DFT results

Task: estimate the r2SCAN+D4 result for 211 MAX phase Cr₂AlC (remark: in its own antiferromagnetic order).
Answer: net magnetic moment μ 0.0 Bohr magnetons per atom

Task: estimate the revPBE result for schafarzikite (FeSb₂O₄) (remark: in its own antiferromagnetic order).
Answer: net magnetic moment μ 0.0 Bohr magnetons per atom